Simulation summary

Compound, Symmetry, System, Method, Remark, net spin magnetisation per cell [μB], Maximum spin magnetic moment on a single atom [μB]
In4GaAl2As7, No. 1, "neutral antisite Al on the As sublattice (site 7 of 7), 28-site supercell", vdW-DF-C09, doubtful, 0.230, 0.050